DFT results

1. scheelite SrWO4 (I41/a), (101) surface, 4.9 Å film: DFT-PBEsol ionization potential 7.00 eV
2. Mg₅CuZn₄ (P4/mmm, no. 123), neutral Zn-on-Mg antisite (site 3 of 3), relative to the pure elements, supercell of 40 atoms: hybrid DFT (HSE06) (remark: doubtful: it includes the strain energy of another functional's geometry) defect formation energy -0.04 eV
3. CaHfIr (P4/nmm), (100) surface, 6.7 Å film: DFT (r2SCAN) surface energy 1.37 J/m²
4. KScTl₂I₆ (R3, no. 146), Cl at the I position (site 1 of 2), substitution level 1/18: hybrid DFT (HSE06) calculated widest gap near the Fermi level 3.401 eV, calculated gap between filled and empty levels 3.401 eV